First-principles data

According to BEEF-vdW, a neutral Ga-on-vanadium antisite defect (site 1 of 2) in tetragonal V₅RuGa₂ in P4̄m2 (calculated in a cell of 32 atoms) has a density of states within about 0.4 eV of the Fermi level of 0.910 states/eV per atom.
At the r2SCAN+D3(BJ) level, P incorporated on the Se sublattice (next to 2 Hf and 1 V) in monoclinic Hf₂ZrV₂Se₁₀ in C2/m (doped with 5% phosphorus) (remark: doubtful: the cells may differ in a second way, such as a distortion that only some of them made, so their differences needn't come from the stated change) shows a density of states within about 0.4 eV of the Fermi level of 0.345 states/eV per atom, a spin polarisation near the Fermi level of 51.71 % and a net spin moment of the cell of 3.857 μB.
At the PBEsol level, hexagonal CaYPt₄In₂ in P6̄m2 shows a density of states within about 0.4 eV of the Fermi level of 0.443 states/eV per atom.
According to PBEsol, Rh incorporated on the Ir sublattice in hexagonal Zr₅Ir₃ in P6₃/mcm (sublattice concentration 1/12) has a density of states within about 0.4 eV of the Fermi level of 0.849 states/eV per atom.
According to r2SCAN+SOC, Si incorporated on the Al sublattice (site 2 of 5) in tetragonal MgLa₂Al₇ in P4̄m2 (sublattice concentration 1/28) has a density of states within about 0.4 eV of the Fermi level of 0.445 states/eV per atom.
At the HSE06 level, a neutral Zr-site vacancy in tetragonal Zr₂CuAs₄ in P4̄m2 (calculated in a cell of 28 atoms) shows a density of states within about 0.4 eV of the Fermi level of 0.275 states/eV per atom.
According to r2SCAN, O incorporated on the B sublattice in hexagonal TiB₂ (sublattice concentration 1/16) has a density of states within about 0.4 eV of the Fermi level of 0.246 states/eV per atom.
According to PBEsol, cubic PtBiSb in P2₁3 has a density of states within about 0.4 eV of the Fermi level of 0.288 states/eV per atom.